When α-disodium disulfide [P$\bar{6}$2m] is calculated with DFT (r2SCAN), the highest infrared-active longitudinal optical mode frequency is 273 cm-1. When Sr$_{2}$InSbO$_{6}$ [P2$_{1}$/c] is calculated with DFT (r2SCAN), the highest infrared-active longitudinal optical mode frequency is 726 cm-1. When Ga2TeS4 [I4/m] is calculated with r2SCAN and r2SCAN+rVV10, the highest infrared-active longitudinal optical mode frequency is 368 cm-1. We ran r2SCAN+U and HSE06 on AgMnPO$_{4}$ (silver manganese phosphate) [P$\bar{1}$] and found that its highest infrared-active longitudinal optical mode frequency is 1146 cm-1. When matlockite-type lead fluoroiodide is calculated with r2SCAN and r2SCAN+rVV10, the highest infrared-active longitudinal optical mode frequency is 334 cm-1. When Ba$_{3}$S$_{4}$I$_{2}$ [C2/c] is calculated with r2SCAN and r2SCAN+rVV10, the highest infrared-active longitudinal optical mode frequency is 215 cm-1. When HfOS (hafnium oxysulfide) [P2$_{1}$3] is calculated with DFT (r2SCAN), the highest infrared-active longitudinal optical mode frequency is 633 cm-1. We ran DFT (r2SCAN) on Mg$_{3}$As$_{2}$ (magnesium arsenide) [Ia$\bar{3}$] and found that its highest infrared-active longitudinal optical mode frequency is 327 cm-1. We ran DFT (r2SCAN) on CaTa$_{2}$O$_{3}$(PO$_{4}$)$_{2}$ [C2/c] and found that its highest infrared-active longitudinal optical mode frequency is 1214 cm-1. When C$_{16}$H$_{12}$CoN$_{8}$ [P$\bar{1}$] is calculated with r2SCAN+rVV10 and HSE06, the highest infrared-active longitudinal optical mode frequency is 3516 cm-1. We ran r2SCAN and r2SCAN+rVV10 on α-tin(II) sulfide [Pnma] and found that its highest infrared-active longitudinal optical mode frequency is 287 cm-1. We ran r2SCAN and r2SCAN+rVV10 on Na$_{2}$ZnBr$_{4}$ [Pnma] and found that its highest infrared-active longitudinal optical mode frequency is 249 cm-1. We ran DFT (r2SCAN) on CaHfO$_{3}$ (calcium hafnate) [R$\bar{3}$] and found that its highest infrared-active longitudinal optical mode frequency is 686 cm-1. We ran r2SCAN and r2SCAN+rVV10 on Zn$_{3}$TeSe$_{2}$ [Cc] and found that its highest infrared-active longitudinal optical mode frequency is 242 cm-1. When Ba$_{2}$SrO$_{3}$ [Fddd] is calculated with DFT (r2SCAN), the highest infrared-active longitudinal optical mode frequency is 437 cm-1. When In2GeS [I-42d] is calculated with r2SCAN and r2SCAN+rVV10, the highest infrared-active longitudinal optical mode frequency is 273 cm-1. We ran r2SCAN and r2SCAN+rVV10 on BaAg$_{2}$GeSe$_{3}$S [P1] and found that its highest infrared-active longitudinal optical mode frequency is 389 cm-1. We ran DFT (r2SCAN) on Na$_{3}$B$_{3}$O$_{4}$(OH)$_{4}$ [Cc] and found that its highest infrared-active longitudinal optical mode frequency is 3456 cm-1. When Mg$_{2}$ScNbO$_{6}$ [R3] is calculated with DFT (r2SCAN), the highest infrared-active longitudinal optical mode frequency is 791 cm-1. When alpha-BaCaAlF$_{7}$ is calculated with DFT (r2SCAN), the highest infrared-active longitudinal optical mode frequency is 688 cm-1. We ran DFT (r2SCAN) on MgCuP [Pnma] and found that its highest infrared-active longitudinal optical mode frequency is 358 cm-1. When SnSeS [C2/m] is calculated with r2SCAN and r2SCAN+rVV10, the highest infrared-active longitudinal optical mode frequency is 324 cm-1. We ran DFT (r2SCAN) on BiGeSbO$_{6}$ [P$\bar{3}$1c] and found that its highest infrared-active longitudinal optical mode frequency is 701 cm-1. We ran DFT (r2SCAN) on moganite-type AlPO4 [P2/c] and found that its highest infrared-active longitudinal optical mode frequency is 1261 cm-1. We ran DFT (r2SCAN) on Al$_{5}$O$_{6}$(BO$_{3}$) [Cmc2$_{1}$] and found that its highest infrared-active longitudinal optical mode frequency is 1440 cm-1. We ran r2SCAN+U and HSE06 on Ca$_{2}$GaMoO$_{6}$ [P2$_{1}$/c] and found that its highest infrared-active longitudinal optical mode frequency is 781 cm-1. We ran r2SCAN+U and HSE06 on CuCrO$_{2}$ (cuprous chromite) [P6$_{3}$/mmc] and found that its highest infrared-active longitudinal optical mode frequency is 772 cm-1. When Ba$_{3}$SrY$_{2}$Sb$_{2}$O$_{12}$ [R3] is calculated with DFT (r2SCAN), the highest infrared-active longitudinal optical mode frequency is 756 cm-1. We ran DFT (r2SCAN) on Nd$_{2}$MoO$_{6}$ [I4$_{1}$/acd] and found that its highest infrared-active longitudinal optical mode frequency is 917 cm-1. When LiFe(PO$_{4}$)(OH) (lithium iron hydroxyphosphate) [P$\bar{1}$] is calculated with r2SCAN+U and HSE06, the highest infrared-active longitudinal optical mode frequency is 3498 cm-1. When Ba$_{2}$YbBiO$_{6}$ [R$\bar{3}$] is calculated with r2SCAN and PBEsol+U, the highest infrared-active longitudinal optical mode frequency is 634 cm-1. When I-Cu2WS4 [I-42m] is calculated with r2SCAN and r2SCAN+rVV10, the highest infrared-active longitudinal optical mode frequency is 456 cm-1.